Calculated properties

amorphous InGaZnO4 (a-InGaZnO4), H atom (of a hydroxyl; nearest O at 0.970 and 2.23 Å; its O has Ga at 2.02 Å (which has 5 O), Zn at 2.02 Å (5 O), Ga at 2.08 Å (5 O)) at interstitial H (charge +1; as a hydroxyl; nearest metals Ga at 2.4 Å, Ga at 2.7 Å, Zn at 2.7 Å, Ga at 2.8 Å and Ga at 3.2 Å) by HSE06 on r2SCAN geometries (remark: such values missed their lab check, which had only other elements; a learned potential made the glass; includes a lasting rearrangement of the glass) => quadrupole coupling C_Q of ²H 0.286 MHz, field-gradient asymmetry η 0.01
bare W(110) versus hydroxylated monoclinic HfO2(-111), with 2.3 terminal OH and 2.3 bridging OH per nm², initial uptake of tetrakis(dimethylamido)hafnium with no inhibitor, precursor at 10 Pa by transition-state theory on r2SCAN+rVV10 (no better than guessing on published processes) (remark: this method missed its lab check on sticking probabilities; first steps on ideal surfaces, not a film's selectivity; this approach missed its lab check on selectivity; uptake on W(110) may be too high; uptake on crystalline HfO2 may be too high) => log10 of the uptake rate on W(110) over that on crystalline HfO2 (150 °C) 0.0, log10 of the uptake rate on W(110) over that on crystalline HfO2 (250 °C) 0.0, log10 of the uptake rate on W(110) over that on crystalline HfO2 (350 °C) 0.0